Computed values

HSE06 hybrid DFT predicts that monoclinic Fe<sub>3</sub>Ir<sub>8</sub>(100) surface (space group No. 12) (4.1 Å thick) (remark: doubtful) has a vacuum work function of 5.05 eV.
HSE06 hybrid DFT predicts that hexagonal IrAl<sub>2</sub>(10-10) surface (space group No. 189) (18.4 Å thick) has a vacuum work function of 4.80 eV.
DFT-LDA gives a sheet of ZrV2SnSe8 (space group C2) (2 layers) a vacuum work function of 5.64 eV.
HISS gives monoclinic SrCa<sub>2</sub>Cu<sub>9</sub>(100) surface (space group No. 12) (8.4 Å thick) a vacuum work function of 3.23 eV.
r2SCAN meta-GGA predicts that a (100)-oriented film of ZrPd<sub>2</sub>Zn<sub>2</sub> (slab thickness of about 11 Å, indexed in the ordered cell, Pd atoms nearest the surface replaced with Pt) has a vacuum work function of 4.67 eV.
DFT (PBEsol) gives orthorhombic MnCo<sub>2</sub>(001) surface (space group No. 63) (5.8 Å thick) (remark: doubtful) a vacuum work function of 5.16 eV.
DFT (PBEsol) gives orthorhombic HfPt<sub>3</sub>Pd<sub>4</sub>(010) surface (space group No. 71) (6.0 Å thick) a vacuum work function of 5.00 eV.
r2SCAN meta-GGA gives orthorhombic TaNb<sub>2</sub>(010) surface (space group No. 65) (13.9 Å thick) a vacuum work function of 4.69 eV.
vdW-DF gives a (10-11)-oriented film of Mg<sub>2</sub>LaAs<sub>2</sub> (slab thickness of about 10 Å, indexed in the ordered cell, As atoms nearest the surface replaced with Bi) a vacuum work function of 4.16 eV.
HSE03 predicts that monoclinic Ba<sub>2</sub>Ca<sub>3</sub>Ag<sub>2</sub>(110) surface (space group No. 12) (8.4 Å thick) has a vacuum work function of 2.55 eV.
MVS predicts that the (100) surface of Nb2MoGa2 (space group P4/mbm) (10.1 Å film) has a vacuum work function of 4.33 eV.
WC predicts that tetragonal Mg<sub>4</sub>RhCu(100) surface (space group No. 97) (9.5 Å thick) has a vacuum work function of 2.97 eV.